We ran DFT (r2SCAN) on Na4F (R-3m) and found that its E_form is -1.09 eV per atom.
When zinc metagermanate (P1) is calculated with DFT (r2SCAN), the E_form is -1.60 eV per atom.
When antimony(III) selenide (P-3m1) is calculated with r²SCAN+rVV10, the E_form is -0.27 eV per atom. Measurements on Sb2Se3 (Pnma) find a formation enthalpy of -30.5 kcal/mol (298 K, high-temperature calorimetry).
When lithium-intercalated graphite (LiC₆) is calculated with DFT (r2SCAN), the E_form is -0.03 eV per atom.
We ran r²SCAN+rVV10 on Sr₂Ag₄Nb₃O₁₀ (Cmmm) and found that its E_form is -2.38 eV per atom.
We ran DFT (r2SCAN) on YMgGe (I4/mmm) and found that its E_form is -0.75 eV per atom.
When Ag3As11 (Cm) is calculated with DFT (r2SCAN), the E_form is 0.16 eV per atom.
When Ba₂CaBi₂ (Pnma) is calculated with r²SCAN+rVV10, the E_form is -1.16 eV per atom.
When Ni₂Cu₂H₃ (Cmmm) is calculated with DFT (r2SCAN), the E_form is 0.04 eV per atom.
When BeSi₂O₅ (P2/c) is calculated with DFT (r2SCAN), the E_form is -2.99 eV per atom.
We ran r²SCAN+rVV10 on HgTaS₂ (P-6m2) and found that its E_form is -0.89 eV per atom.
We ran DFT (r2SCAN) on Ba₂IrO₃ (Immm) and found that its E_form is -2.12 eV per atom.
We ran DFT (r2SCAN) on Tb₂BeAl₂B₇ (Amm2) and found that its E_form is -0.49 eV per atom.
When elpasolite Cs₂NaLaF₆ is calculated with DFT (r2SCAN), the E_form is -3.54 eV per atom.
We ran hybrid DFT (HSE06) on ordered AlSb₀.₅As₀.₅ (I-42d) and found that its E_form is -0.43 eV per atom.
We ran r²SCAN+rVV10 on bismuth disulfide (C2/m) and found that its E_form is -0.37 eV per atom.
When Nb₂Fe₄ZnSn (R-3m) is calculated with DFT (r2SCAN), the E_form is 0.01 eV per atom.
When YTh₂N (P6₃/mmc) is calculated with DFT (r2SCAN), the E_form is -0.67 eV per atom.
When Pb2TeSe (I41/amd) is calculated with r²SCAN+rVV10, the E_form is -0.56 eV per atom.
When GaGe₂Si₄As (R3m) is calculated with DFT (r2SCAN), the E_form is -0.08 eV per atom.
We ran HSE06+D3 on Al₈C₅S₂ (R-3m) and found that its E_form is -0.45 eV per atom.
When Sr4SiAs4 (P-43n) is calculated with r²SCAN+rVV10, the E_form is -1.24 eV per atom.
When YMgAgPo₃ (R3m) is calculated with DFT (r2SCAN), the E_form is -0.79 eV per atom.
When Mg₁₉BeSe₁₉S (R3m) is calculated with r²SCAN+rVV10, the E_form is -1.43 eV per atom.